crystal & space group & system & method & remark & result \\
\hline
a-In-Ga-O (cation ratio In:Ga = 1:5) & - & O atom (bonded to 1 In and 2 Ga; 2.29 Å from the defect) at interstitial H (charge -1; as a hydroxyl; nearest metals Ga at 2.4 Å, Ga at 2.7 Å, In at 2.7 Å, Ga at 2.8 Å and In at 3.2 Å) & DFT (r2SCAN) & such values missed their lab check; a learned potential made the glass; it may ionize in a larger cell; metals trap two of the electrons, and in HSE06 such forms are almost never as stable as charge +1 & ¹⁷O NMR quadrupolar coupling parameter C_Q 4.63 MHz; asymmetry parameter η of the electric field gradient tensor 0.51 \\
Si & Fd$\bar{3}$m, no. 227 & Mn_Si at a 60-degree perfect dislocation, Burgers vector 1/2⟨110⟩, line along ⟨110⟩, glide plane (111), core structure: glide set, with a 5/7 ring and its core atoms paired along the line, one defect per 15.4 Å of line & HSE06 on r²SCAN geometries & not checked against measurements & bulk defect level (-1/-2) above E$_v$ 1.00 eV \\
Mo(110)/a-SiO$_2$/Mo(110) MIM structure with 1.8 added oxygen atoms per nm² & - & Mo atom (bonded to 1 Ti at 2.59 Å, 10 Mo at 2.61 to 3.20 Å and 1 Si at 2.88 Å; bonded to the added Ti; in the electrode's outer plane) at Ti on Si's site (2.5 Å into the amorphous SiO2 from the electrode's outer plane) in a stack & r²SCAN ΔSCF & atoms' shifts narrowly missed their lab check; one small model of the interface; the stack has a lower, rebuilt form; includes a wider rearrangement of the stack & Mo 3d5/2 BE (vs. E$_F$, calibrated to one measured line) 227.73 eV; Mo 3d core-electron binding energy (CEBE) minus its mean inside the electrode without the defect -0.34 eV \\
gas-phase protolysis Ru(acac)2(CO)2 + HCl → Ru(acac)Cl(CO)2 + Hacac & - & Hacac: acetylacetone (enol), acac: acetylacetonate & ωB97X-D3(BJ) & - & S(products) − S(reactants) at 298 K and 1 bar 64.0 J/(mol K); ΣZPE(products) − ΣZPE(reactants) 9.1 kJ/mol \\